crystal	symmetry	system	method	remark	result
excess Al atom in non-crystalline Sc2O3	-	charge q = +3, average of all cells	r2SCAN+rVV10 on r2SCAN geometries	not checked against measurements; a learned potential made the glass; a lower path may be missing	energy barrier to migrate 10 Å from the most stable site 3.90 eV
transition state in the aqueous cleavage of the Si-O bond of Si(CH3)3-OSiH3 (a cluster model of a low-k organosilicate) by HF with HCl	-	3 further explicit waters, etchant at 1 mol/L, its parts already together, direct path with no adduct; at this point: Si-F forms, Si-O breaks and 3 H transfers	ωB97M-V/SMD//B3LYP-D4	-	Si(central)–O(leaving) Wiberg index 0.42; IAO-derived charge of the silicon center 1.53 e; net atomic charge of the leaving O from IAO population analysis -0.85 e; Wiberg index of the developing Si···F bond 0.20
SiH3CH2CHCH2* decomposition to CH2CHCH2* + SiH3* on an Si-terminated IrSi(011) slab with axes labelled so that b < a < c	-	-	harmonic transition-state theory on r2SCAN+rVV10//rev-vdW-DF2	the same calculation in rev-vdW-DF2 missed its lab check on barriers; it probably has a faster way to split	log10 of the backward rate constant in site⁻¹ s⁻¹ at 300 °C and unit coverages -12.1; log10 of the fraction of gas-phase collisions with the surface that lead to reaction at 300 °C -3.7
H2S adsorbed on amorphous SiO2 with 4.1 F per nm²	-	0.69 intact molecules per nm²	RPBE-D3//r2SCAN+rVV10	not checked against measurements; one small patch, and a learned potential made the glass; the surface is metastable, as it has a lower form	adsorption energy (negative if bound) -0.27 eV
AlClI2(ads) → AlClI(ads) + I(ads) on Al-terminated Al3Ta(110)	-	-	harmonic transition-state theory on optB88-vdW//rev-vdW-DF2	the same calculation in rev-vdW-DF2 missed its lab check on barriers	log₁₀ of the forward rate constant kf (s⁻¹) at 200 °C 8.8; log₁₀ of the forward rate constant kf (s⁻¹) at 300 °C 9.5; log₁₀ of the forward rate constant kf (s⁻¹) at 400 °C 10.0; log10 of the backward rate constant in site⁻¹ s⁻¹ at 300 °C and unit coverages 11.7; log10 of the fraction of gas-phase collisions with the surface that lead to reaction at 300 °C 0.0
decomposition of surface-bound MoO2Br2 to surface-bound MoO2Br and Br on Mo(110) with 7.1 coadsorbed CH3 per nm²	-	1.12 nm² of surface per periodic cell	rev-vdW-DF2	this method missed its lab check on clean surfaces' barriers; only an estimate, as no saddle converged	energy barrier for the surface reaction from the adsorbed initial state 0.60 eV; ETS relative to the gas-phase reactant -2.47 eV; ΔΔE_TS (covered − clean, each vs. gas phase) 2.71 eV
gas-phase reaction MoCpEt(CO)3 + NH3 → MoEt(NH2)(CO)3 + CpH	-	-	ωB97M(2)//PBE0-D3(BJ)	not checked against measurements; the saddle lies below the separated products; the barrier from the reactants' complex may be much higher	enthalpy of activation, ΔH‡, at T = 298 K for a single step, with separated reactants as the zero of enthalpy 200.7 kJ/mol
amorphous InGaZnO4	-	O atom (bonded to 2 Ga and 1 Zn; 3.58 Å from the defect) at interstitial H (charge -1; as H on metal; nearest metals In at 1.7 Å, Ga at 1.9 Å, Ga at 2.9 Å, In at 3.4 Å and In at 3.5 Å)	LAK on r2SCAN geometries	such values missed their lab check; a learned potential made the glass; usually not the lowest form at this charge	C_Q(¹⁷O) 5.38 MHz
β-Si3N4(0001) with 6.0 OH and 6.0 NH per nm²	-	reaction [C4H12NSi]* + Ru(tmm)(CO)3 → [C4H12NSi]Ru(tmm)(CO)2* + CO (Ru(tmm)(CO)3 = tricarbonyl(trimethylenemethane)ruthenium) at a full inhibitor layer of bis(dimethylamino)dimethylsilane (bound by SiMe2(NMe2)2 + H* → SiC4H12N* + C2H7N; 2.0 per nm²), less one molecule per cell,, 1.50 nm² cell, gas at 10 Pa	transition-state theory on ωB97M-V//r2SCAN+rVV10	not checked against measurements; an unconfirmed saddle; the slab has a lower form; with estimated vibrations	common logarithm of the net per-site reaction rate in s⁻¹ at 150 °C, competition from other reactions ignored -21.0; common logarithm of the net per-site reaction rate in s⁻¹ at 250 °C, competition from other reactions ignored -17.2; common logarithm of the net per-site reaction rate in s⁻¹ at 350 °C, competition from other reactions ignored -14.6
V_O+H complex in a-InZnO with In:Zn = 1:5	-	-	DD-PBE0	a learned potential made the glass; not checked against measurements; leaves out sites that trap nothing; some of its traps are shallow in r2SCAN, and may ionise in a larger cell	σ[ε(+1/-1)], site-to-site 0.34 eV; σ of ε(+1/-1) over sites, after any downhill hop at each charge 0.34 eV
amorphous HfO2 with 6.7 F per nm²	-	etch step *HfF4 + *O + HF(g) + HF(g) → *HfF4-F + *O-H + HF(g) (HF splitting its H-F bond over HfF4 and O, with a second HF as the proton's relay), at a site where one Hf atom starts bonded to O at 1.96, O at 2.03, O at 2.03, F at 2.16, F at 2.18, F at 2.25, F at 2.43 Å, 1.19 nm² cell	r2SCAN+rVV10	not checked against measurements; one patch of a glass that a learned potential made; one site of one small amorphous model; other bonds change too; the product isn't quite the equation's; the surface is metastable, as it has a lower form	E_rxn, isolated reactants to isolated products -1.30 eV; energy change from the separated reactants to the products as adsorbed, desorption not included -1.82 eV; ΔE_des of the gaseous product 0.52 eV
hydroxylated wurtzite ZnO(10-10), with 3.0 terminal OH, 3.0 bridging OH and 3.0 H2O per nm²	-	surface Zn atom (bonded to 4 O; 1.6 Å below the surface's top heavy atom; one of 8 alike)	PBEsol ΔSCF on r2SCAN+rVV10 geometries	-	Zn 2p3/2 binding energy shift relative to the substrate peak 0.33 eV
MgAl2O4 spinel	#227	C_Mg center	r2SCAN with HSE06 band edges	the host's gap may be too narrow	(2+/0) CTL above the VBM 4.50 eV; (2+/0) CTL below the CBM 2.68 eV; (0/-) CTL above the VBM 5.22 eV; (0/-) CTL below the CBM 1.96 eV; (-/2-) CTL above the VBM 5.67 eV; (-/2-) CTL below the CBM 1.51 eV
the Σ3 (11-1)/(-1-15)[1-10] asymmetric tilt grain boundary in rock-salt ZrN	-	-	PBEsol	not checked against measurements; a lower structure may exist	work of separation of the interface 2.84 J/m^2
rutile SnO2(110) fluorinated to 4.7 terminal and 4.7 bridging F/nm² and then modified by replacing 2.3 O/nm² at 2 F per O removed	-	simulation cell with a 1.29 nm² cross-section parallel to the surface	rev-vdW-DF2//r2SCAN+rVV10	a rebuilt layer, which a real surface needn't reach; sensitive to the slab's thickness	ΔE_vac vs. the unmodified surface (referenced to the potential deep in the slab) 0.33 eV
amorphous mixed oxide of indium, gallium and zinc in the atomic proportions 2:1:3	-	O atom (bonded to 1 In, 1 Ga and 2 Zn; 3.06 Å from the defect) at interstitial H (charge -1; as H on metal; nearest metals Zn at 1.6 Å, Zn at 1.9 Å, Zn at 2.8 Å, Zn at 3.0 Å and In at 3.1 Å)	LAK on r2SCAN geometries	such values missed their lab check; a learned potential made the glass; the structure isn't a minimum in HSE06; usually not the lowest form at this charge	C_Q(¹⁷O) -2.46 MHz